HSE06 run on 2H-MoS₂, Si_Mo finished: distance between Si and its nearest neighbor S in the 0 charge state = 2.20 Å, distance of the Si atom from the lattice site, charge 0 = 0.51 Å, distance between Si and its nearest neighbor S in the -1 charge state = 2.29 Å, distance of the Si atom from the lattice site, charge -1 = 0.02 Å, distance between Si and its nearest neighbor S in the -2 charge state = 2.30 Å, distance of the Si atom from the lattice site, charge -2 = 0.01 Å
DD-RSH-CAM run on zincblende CdS in F4̄3m, Siᵢ finished: distance between Si and its nearest neighbor S in the 0 charge state = 2.05 Å
HSE06 run on 2H-WS₂ in P6₃/mmc, Siᵢ (remark: this charge state isn't settled) finished: distance between Si and its nearest neighbor S in the -2 charge state = 1.93 Å